DFT results

DD-PBE0 on HSE06 geometries gives F on O's site next to Y on Hf's site in monoclinic HfO2 (P21/c) (charge +1, spin 1/2, on the O site with 3 Hf at a mean 2.08 Å, about C1 symmetry, nucleus: O with 3 Hf at 2.04 to 2.16 Å, 2.83 Å from the atom with the most spin) (remark: the sign means little, as η is near 1) a quadrupole coupling eQVzz/h of ¹⁷O of -1.08 MHz.